At the r2SCAN+rVV10 level, SrGa2S4 [Fddd] shows a density of 3.63 g/cm³, an energy above competing phases of -47 meV/atom and a cohesive energy of 4.29 eV/atom.

According to r2SCAN+U+rVV10, the (001) face of NiO3Se [Pnma, No. 62] has a semilocal electron affinity of 3.19 eV and a semilocal ionisation energy of 6.59 eV.

According to r²SCAN, N3W2 [Cm, No. 8] has a surface energy of the lowest termination of the easiest face of 2.54 J/m² and a work function of the lowest termination of the easiest face of 4.83 eV.

At the r²SCAN level, Co7Si4Ti4 [C2/c, No. 15] shows a volume of 12 Å³/atom.

According to r²SCAN, Al2GeNi3 [P4/mmm, No. 123] has a net magnetic moment of 0.0 μB/atom.

According to r²SCAN, Au4BaLaNd3 [Pmmn, No. 59] (remark: 4f moments left out) has a net magnetic moment of 0.0 μB/atom.

At the r²SCAN level, Fe3NiSi4 [R3, No. 146] shows a shear modulus of 136 GPa and a Young's modulus of 341 GPa.

According to r²SCAN, HfSn [Cmcm, No. 63] has a net magnetic moment of 0.0 μB/atom.

According to r²SCAN, Au2BaS4Sn [I222, No. 23] (elements: metals) has an energy of the cheapest swap of two unlike atoms of 1.59 eV.

When O3ScY (phase not stated) is measured, the band gap is 5.8 eV (film, co-sputtered on Ge). At the HSE level, O3ScY [P6_3cm, No. 185] shows a calculated band gap of 4.9 eV.

At the r²SCAN level, N10Pb2Zr11 [P-3m1, No. 164] shows a volume of 14 Å³/atom.

According to r2SCAN+rVV10, BaIPt [Pnma, No. 62] has a formation energy of -1.2 eV/atom.

According to HSE, InO(NO3) [Pcca] has a calculated band gap of 3.4 eV.

At the r²SCAN level, PtTi5Zn2 [P-4m2, No. 115] (remark: the magnetic order is undecided) shows a net magnetic moment of 0.0 μB/atom.

According to r²SCAN, Ba2SrMgSi2O8 [P-3m1] has a density of 4.89 g/cm³, an energy above competing phases of 63 meV/atom and a cohesive energy of 6.00 eV/atom.

According to the study of a defect (r2SCAN, against HSE06's band edges), Cu on Mg's site in Mg2NBr [Pna21] has a defect's formation energy in mid-gap, under the growth that favours it of 2.08 eV.